DFT results

Compound	Space group	System	Functional	Remark	Result
Cl-covered Si(110)	-	reaction Ge2H6(g) + Cl* → GeH3* + GeH3Cl(g) (exchange with a surface group; the two bonds swap partners) at a surface Si atom, 1.25 nm² cell	r²SCAN+rVV10	includes the strain of a crowded layer	change in zero-point energy on adsorption, before reaction 0.02 eV; change in the reaction energy on including ZPE, for separated reactants going to separated products 0.03 eV
gas-phase reaction TiF4 + H2 → TiHF3 + HF	-	-	r²SCAN-D4//PBE0-D3(BJ)	not checked against measurements; the saddle lies below the separated products	ΔH^‡ at 298 K for one step, referenced to isolated reactants 173.0 kJ/mol
rutile TiO2 supercell (8 formula units) containing 1 oxygen vacancy and 1 Mg substituting for Ti	-	single-domain (101) thin film coherent with IrO2, at 0 K and constant strain, energetically preferred among sampled configurations, P1 structure, axes of the rutile parent cell	LDA	the same calculation in r2SCAN+rVV10 missed its lab check; for one orientation of the dopants; the cell is polar, so this may be a frozen ferroelectric's response; undoped rutile TiO2 comes out much too soft	smallest principal component of the static permittivity tensor 53.7; intermediate principal static dielectric constant 62.4; largest eigenvalue of the static dielectric tensor 79.2
dissociation of an isolated WO2Cl molecule into WOCl and O⁻ upon capture of a free electron	-	-	ωB97M-V//ωB97X-D3(BJ)	not checked against measurements	reaction threshold energy from thermochemistry at 0 K 5.52 eV
InGaZnO4 quenched into the amorphous state at 3 K ps⁻¹	-	O atom (bonded to 3 Ga; 2.78 Å from the defect) at an O vacancy holding one H (charge -1; as H on metal; the missing O was bonded to 3 Ga; nearest metals Ga at 1.9 Å, Ga at 2.4 Å, Ga at 2.5 Å, Ga at 2.7 Å and Zn at 3.4 Å)	HSE06 on r²SCAN geometries	such values missed their lab check; a learned potential made the glass; it may ionize in a larger cell; metals trap two of the electrons, and in HSE06 such forms are almost never as stable as charge +1	C_Q (e²qQ/h) of ¹⁷O 4.77 MHz
amorphous HfO2 with 6.7 OH per nm²	-	bis(cyclopentadienyl)dimethylhafnium adsorbed on a full inhibitor layer of (dimethylamino)trimethylsilane (bound by SiMe3(NMe2) + H* → SiC3H9* + C2H7N; 2.5 per nm²), less one molecule per cell,, 1.19 nm² cell	transition-state theory on ωB97M-V//r²SCAN+rVV10	not checked against measurements; one patch of a glass that a learned potential made; with estimated vibrations	Arrhenius Ea for molecular desorption at 250 °C 1.13 eV; log10 of the rate coefficient for molecular desorption in s⁻¹ at 150 °C 4.3; log10 of the rate coefficient for molecular desorption in s⁻¹ at 250 °C 6.9; log10 of the rate coefficient for molecular desorption in s⁻¹ at 350 °C 8.6
reaction Al(dmap)I2* → AlI2* + dmap* on Al/Ni-terminated NiAl(110)	-	dmap: 1-dimethylamino-2-propoxide	r²SCAN+rVV10//rev-vdW-DF2	this method puts whole depositions too far uphill; a bond is so stretched that an adsorbate may be little more than its pieces	reaction energy with each species adsorbed separately 0.59 eV
GaAs (110) surface, bare before adsorption, with 1.5 × 10¹⁴ Cl atoms/cm² adsorbed	-	in-plane supercell area: 1.35 nm2	r²SCAN+rVV10	this method missed its lab check on level shifts	vacuum level shift relative to the unmodified surface, referenced to the electrostatic potential deep in the slab 0.42 eV
N adlayer on the Ru(10-11) surface	-	periodic surface cell of 0.93 square nanometres	RPBE//rev-vdW-DF2	-	average formation energy per adsorbate at a coverage of 1.1 nm⁻², relative to gas-phase N2 -0.70 eV; average formation energy per adsorbate at a coverage of 4.3 nm⁻², relative to gas-phase N2 -0.57 eV; average formation energy per adsorbate at a coverage of 7.6 nm⁻², relative to gas-phase N2 -0.36 eV; average formation energy per adsorbate at a coverage of 8.6 nm⁻², relative to gas-phase N2 -0.30 eV; average formation energy per adsorbate at a coverage of 9.7 nm⁻², relative to gas-phase N2 -0.15 eV; average formation energy per adsorbate at a coverage of 11.9 nm⁻², relative to gas-phase N2 0.17 eV
Sc-substituted m-phase Hf0.25Zr0.75O2 (P21/c) with a Sc cation fraction of 6.25% and a compensating O-vacancy fraction of 1.56%	-	fully relaxed, single Zr23Hf7Sc2O63 SQS	r²SCAN	not checked against measurements	computed bandgap (counting any defect levels) 4.0 eV
unsupported 6-cation-layer ZrO2 (011) slab cleaved from the monoclinic P21/c phase	-	bare surfaces	r²SCAN+rVV10	not checked against measurements; the k-mesh can miss a band edge	mean electron affinity χ of the two faces, referenced to the bulk conduction band minimum 2.13 eV
Ca + I system (two neutral atoms in free space)	-	head-on approach along the lowest potential curve found, at the stated c.m. energy	scalar-relativistic CCSD(T)	not checked against measurements	minimum internuclear distance at a collision energy of 1 eV 2.128 Å; minimum internuclear distance at a collision energy of 3 eV 2.026 Å; minimum internuclear distance at a collision energy of 10 eV 1.808 Å; minimum internuclear distance at a collision energy of 30 eV 1.518 Å; minimum internuclear distance at a collision energy of 100 eV 1.174 Å; minimum internuclear distance at a collision energy of 300 eV 0.875 Å
MoSi2	I4/mmm	Li_Si defect, rich limits from the elemental reference phases or the onset of spontaneous vacancy formation, neglecting secondary compound phases	optB86b-vdW on r²SCAN geometries	not checked against measurements; may not be converged with the cell's size	heat of solution of bulk lithium at the Mo-rich limit 0.17 eV; heat of solution of bulk lithium at the Si-rich limit 0.86 eV
Ag interstitial near the amorphous HfO2/amorphous In3GaZn2O8 interface	-	0.5 Å into the amorphous In3GaZn2O8 from interface 2, bonded to 4 O at charge +3, bonded to 3 O + 1 Zn at charge +1	HSE06	one site in one model; includes a wider rearrangement of the stack; this method missed its lab check	spacing of the (q/q−1) and (q+1/q) charge transition levels, U_eff = ε(q/q−1) − ε(q+1/q), at q = +2 0.17 eV
surface reaction AlH2F_ads → AlH2_ads + F_ads on IrAl(110), Al/Ir termination	-	-	harmonic transition-state theory on r²SCAN+rVV10//rev-vdW-DF2	the same calculation in rev-vdW-DF2 missed its lab check on barriers; the saddle has no imaginary mode on a rigid slab	common logarithm of the reaction probability per molecule striking the surface from the gas at 300 °C 0.0
Ru + Sn system (two neutral atoms in free space)	-	for the lowest-energy unrestricted determinant found	scalar-relativistic r²SCAN	-	mean-square total spin ⟨S²⟩ at a distance of 0.8 Å 0.00; mean-square total spin ⟨S²⟩ at a distance of 0.9 Å 0.00; mean-square total spin ⟨S²⟩ at a distance of 1 Å 2.01; mean-square total spin ⟨S²⟩ at a distance of 1.1 Å 2.01; mean-square total spin ⟨S²⟩ at a distance of 1.2 Å 2.01; mean-square total spin ⟨S²⟩ at a distance of 1.3 Å 0.00